Computed values

According to r2SCAN meta-GGA, Nd4Ti3O12 (01-12) in R-3 has a surface formation energy of 1.2 J m⁻².
According to r²SCAN+rVV10, KPrSnSe3 (01-12) in P3m1 has a surface formation energy of 0.4 J m⁻².
At the r²SCAN+rVV10 level, KMoSbO5 (121) in P2_1/c shows a surface formation energy of 0.5 J m⁻².
At the r²SCAN+rVV10 level, AgSi2P3 (010) in Cmc2_1 shows a surface formation energy of 0.8 J m⁻².
At the r²SCAN+rVV10 level, α-NF3 (101) shows a surface formation energy of 0.1 J m⁻².
According to r2SCAN meta-GGA, CaLu2O4 (302) in Pnma has a surface formation energy of 1.3 J m⁻².
According to r2SCAN meta-GGA, YWN3 (010) in C2/c has a surface formation energy of 1.3 J m⁻².
At the r2SCAN meta-GGA level, the (111) surface of Gd2Ni2O7 in Fd-3m (remark: may be polar) shows a surface formation energy of 1.2 J m⁻².
At the r²SCAN+rVV10 level, Ag2MgTe2 (102) in P4_2/nmc shows a surface formation energy of 0.3 J m⁻².
According to GGA-PBEsol, the (31-1) surface of TaNiB2 in C2/m (no spin) has a surface formation energy of 3.1 J m⁻².
At the r²SCAN+rVV10 level, LuScO3 (02-21) in R-3 shows a surface formation energy of 1.8 J m⁻².
At the r²SCAN+rVV10 level, the (201) surface of K2PrSbS4 in P2/c shows a surface formation energy of 0.5 J m⁻².
According to r2SCAN meta-GGA, the (20-21) surface of V2MoC3 in P-6m2 has a surface formation energy of 2.4 J m⁻².
At the r2SCAN meta-GGA level, the (10-15) surface of Ti4GeB4N in P-6m2 shows a surface formation energy of 2.5 J m⁻².
According to r2SCAN meta-GGA, Mo2Ga2C (10-10) in P6_3/mmc has a surface formation energy of 1.6 J m⁻².
According to r²SCAN+rVV10, BiTe4 (01-15) in R-3m has a surface formation energy of 0.2 J m⁻².
According to GGA-PBEsol, MgNiZn2Ge (001) in P4/nmm (NM calculation) has a surface formation energy of 0.6 J m⁻².
According to r2SCAN meta-GGA, the (001) surface of CsCuGeSe3 in Fddd has a surface formation energy of 0.1 J m⁻².
According to r2SCAN meta-GGA, ZrCr2 (103) in I4_1/amd has a surface formation energy of 1.9 J m⁻².
At the r2SCAN meta-GGA level, Rb3Au3Zn4 (10-1) in P2_1/m shows a surface formation energy of 0.5 J m⁻².
According to r²SCAN+rVV10, Tl3SbS3 (31-42) in R3m has a surface formation energy of 0.3 J m⁻².
At the GGA-PBEsol level, Ni3Sn-type Ti3In (0001) shows a surface formation energy of 1.9 J m⁻².
At the r2SCAN meta-GGA level, BeSi5C4N2 (001) in P-4m2 (remark: may be polar) shows a surface formation energy of 5.0 J m⁻².
At the r2SCAN meta-GGA level, Ca6Ta7N14 (0001) in R-3 shows a surface formation energy of 1.4 J m⁻².